{"compound": "Al3Co", "space_group": "P4/mmm", "method": "PBE", "lowest q = 0 optical phonon frequency ν_opt (minus sign if imaginary) [cm⁻¹]": 93.03}
{"compound": "Pt3Ta", "space_group": "Pmmn", "system": "(001) biaxial strain, ε = -3%", "method": "LDA (VWN)", "electronic density of states near the Fermi level (within about 0.2 eV) [states/eV per atom]": 0.571}
{"compound": "SnHfSe2Te2", "system": "2D sheet", "method": "PBEsol", "electronic density of states near the Fermi level (within about 0.2 eV) [states/eV per atom]": 0.260}
{"compound": "GaPt8Sc2Sb", "space_group": "R3m", "system": "at a pressure of 6 GPa", "method": "PBEsol", "average volume per atom [Å³/atom]": 16.8}
{"compound": "GaBAs2", "space_group": "R3m", "system": "+2% biaxial strain in the (10-10) plane", "method": "CHGNet 0.3.0 (machine-learned potential)", "average volume per atom [Å³/atom]": 18.4}
{"compound": "GeSc2Se2Te2", "space_group": "I-4m2", "method": "r²SCAN", "average volume per atom [Å³/atom]": 26.2}
{"compound": "Heusler SnVNi2", "method": "revPBE", "electronic density of states near the Fermi level (within about 0.2 eV) [states/eV per atom]": 1.304, "average band velocity magnitude at E_F [10⁵ m/s]": 1.901, "DOS spin polarization near E_F [%]": 44.70, "maximum site-projected spin moment [Bohr magnetons]": 1.138}
{"compound": "TiSiO4 (titanium orthosilicate)", "space_group": "Cmmm", "system": "in the unit cell of SnSiO4", "method": "GW (G₀W₀@LDA)", "calculated E_g (direct) [eV]": 2.635}
{"compound": "NiCo2Ti", "space_group": "P4/mmm", "system": "(100) biaxial strain, ε = +1.6%", "method": "EAM (force field)", "average volume per atom [Å³/atom]": 12.6}
{"compound": "corundum-type Ta2Mg4O9", "space_group": "P-3c1", "method": "r²SCAN", "calculated band-gap energy [eV]": 4.80}
{"compound": "PbFe2TiO6", "space_group": "R3", "method": "PBEsol", "remark": "doubtful", "m_e* [mₑ]": 4.75}
{"compound": "ScTl2P2As", "space_group": "P-6m2", "method": "PBE+D3(BJ)", "electronic density of states near the Fermi level (within about 0.2 eV) [states/eV per atom]": 0.281}
{"compound": "Cu5In3O4", "space_group": "C2/m", "method": "PBE", "average volume per atom [Å³/atom]": 17.7}
{"compound": "BaGeO2", "system": "2D sheet, in the unit cell of PbGeO2", "method": "PBE", "ionisation energy [eV]": 3.07}
{"compound": "Sn3PbGe4Si4", "space_group": "Cm", "system": "-1% uniaxial strain along [010]", "method": "GFN1-xTB (tight binding)", "strain energy [meV/atom]": 0.571, "uniaxial stress (tension positive) [GPa]": -0.709}
{"compound": "ZrPCl", "space_group": "P3m1", "system": "(0001) biaxial strain, ε = +2.4%", "method": "LDA", "strain energy [meV/atom]": 9.946, "average in-plane stress (tensile positive) [GPa]": 2.899}